DFT results

- Pd6Al5 [Immm, orthorhombic]: MEAM (force field) shear modulus (Hill average) 37.18 GPa, Young's modulus (Hill average) 102.7 GPa, Poisson's ratio (Hill average) 0.381, longitudinal speed of sound in a polycrystal 4.819 km/s, transverse speed of sound in a polycrystal 2.110 km/s, elastic Debye temperature 294.4 K
- CdHgZn2S4 [I-4, tetragonal]: DFT (PBEsol) hole mass (harmonic mean over directions) 0.300 m_e, shear modulus (Hill average) 24.40 GPa, Young's modulus (Hill average) 65.53 GPa, highest zone-centre vibration of the computed cell 319.1 cm⁻¹, energy of mixing from HgZnS2 and CdZnS2 in the I-42d structure -0.119 meV/atom, Poisson's ratio (Hill average) 0.343
- HfTiN2 [P63/mmc]: optB88-vdW density of states within about 0.2 eV of the Fermi level 0.060 states/eV per atom
- ramsdellite titanium dioxide, hafnium on the titanium site, site fraction 1/8: SOGGA11 calculated widest gap near the Fermi level 2.732 eV, calculated gap between filled and empty levels 2.732 eV; vs lab value: undoped TiO2 (phase not stated): band gap = 3.0 eV (298 K)
- Sc3CAs [Cmcm], (100) surface, 7.1 Å film: r2SCAN meta-GGA mean distance to the nearest neighbour 2.279 Å, distance between the film's outermost nuclei 5.372 Å, shortest distance between two atoms 2.117 Å
- TaW2S3Se3 [Cm, monoclinic], two-dimensional crystal, layer number N = 1: r2SCAN meta-GGA (remark: doubtful: it includes the strain energy of another functional's geometry) energy of formation -0.8 eV/atom
- Co3GaAl3 [R-3m, rhombohedral], indium on the gallium site, site fraction 1/4: r2SCAN meta-GGA (remark: doubtful) substitution energy 1.0 eV
- ZrPd2Sb [P63/mmc], As substituting for Sb, 1 in 8: PET-MAD-S 1.6 (machine-learned potential) substitution energy 0.0 eV